DFT results

Ni2ZnGa (P4/mmm) | r²SCAN | reflectance at 450 nm: 37 % | reflectance at 550 nm: 48 % | reflectance at 633 nm: 54 % | reflectance at 650 nm: 55 %
Ag1 In4 Sr5 (P4/mmm, No. 123) | r²SCAN | N(EF): 0.54 per eV per atom
As3 Ge1 La2 Pd4 (P4̄m2, No. 115) | r²SCAN | real part of the relative permittivity at 633 nm: 2.8 | dielectric loss factor ε″ at 633 nm wavelength: 14
Ag2 In2 Sr1 (I4/mmm, No. 139) | r²SCAN | reflectance at 450 nm: 62 % | reflectance at 550 nm: 65 % | reflectance at 633 nm: 67 % | reflectance at 650 nm: 67 %
C₁₂H₁₂CoN₈O₂ (P2₁/c, No. 14) | r²SCAN+rVV10 | n-type DOS effective mass: 9.0 m_0 | effective density of states in the conduction band at 300 K: 6.7e+20 cm^-3 | splitting between the lowest CB and the next like-spin CB: 0.85 eV | hole mass: 3.9 m_0 | hole density-of-states effective mass: 5.3 m_0 | NV (300 K): 3e+20 cm^-3
Ni1 O2 Sb1 (C222₁, No. 20) | r²SCAN+U | modulus of rigidity (G): 35.8 GPa | elastic modulus: 92.5 GPa | Poisson's ratio (μ): 0.29 | mass density: 6.35 g/cm³ | bulk modulus B: 72.3 GPa | AU: 0.96
Ag1 Cl4 H2 Rb1 (I222, No. 23) | r²SCAN+rVV10 | mean Rb Bader volume: 26.5 Å3 | mean Ag Bader volume: 23.2 Å3 | mean H Bader volume: 2.6 Å3 | mean Cl Bader volume: 30.3 Å3
Ag2HgSnTe2Se2 (Fmm2) | HSE | theoretical energy gap: 0.15 eV
Ba2 Mo1 O5 (P1, No. 1) | r²SCAN | electron effective mass m*: 6.90 m_0
Na3 O4 Zn2 (Pnnm, No. 58) | r²SCAN | Vzz at the Zn nucleus: 2.81 ×10²¹ V/m² | quadrupole asymmetry parameter for zinc: 0.55 | abs(CQ) for Zn: 8.28 MHz | frequency of the uppermost Zn NQR line: 2.36 MHz
Ge1 Nb1 Rh1 Ru1 (I4̄m2, No. 119) | r²SCAN | CIELAB lightness L*: 79 | colour parameter a*: 1 | CIE b*: -3 | C* (CIELAB color): 3
LaCo6As4 (P-6m2) | r²SCAN | mean La Bader volume: 18.7 Å3 | mean Co Bader volume: 11.6 Å3 | mean As Bader volume: 16.7 Å3
Al16 Ni3 Zr4 (P4/mmm, No. 123) | r²SCAN | second-order elastic constant C11: 197 GPa | second-order elastic constant C12: 82.5 GPa | second-order elastic constant C13: 70.8 GPa | second-order elastic constant C33: 220 GPa | second-order elastic constant C44: 51.2 GPa | second-order elastic constant C66: 87.4 GPa
Al1 Co1 Mg30 O32 (P4/mmm, No. 123) | r²SCAN+U | n-type DOS effective mass: 0.32 m_0 | effective density of states in the conduction band at 300 K: 4.6e+18 cm^-3 | splitting between the lowest CB and the next like-spin CB: 2.30 eV | E_CBM(opposite spin) − E_CBM: 0.01 eV | hole density-of-states effective mass: 14 m_0 | NV (300 K): 1.3e+21 cm^-3
O32 V1 Zr15 (P1, No. 1) | r²SCAN+U | V local moment: 0.77 μ_B
B3 Ca1 H1 O6 (Pna2₁, No. 33) | r²SCAN | mean Ca Bader volume: 12.1 Å3 | mean H Bader volume: 1.8 Å3 | mean B Bader volume: 1.3 Å3 | mean O Bader volume: 14.1 Å3